First-principles data

Crystal	Space group	System	Theory	Remark	²⁷Al isotropic hyperfine coupling constant [MHz]	b(²⁷Al) = (A∥ − A_iso)/2 [MHz]
wurtzite AlN	P6_3mc	Mg at the Al position next to B at the Al position, charge +1, spin 1, about Cs symmetry, nucleus: Al with 4 N at 1.86 to 1.90 Å, 1.9 Å from the atom with the most spin, mean of 2 alike	r2SCAN on HSE06 geometries	the isotropic part lacks core polarization	-14.2	0.64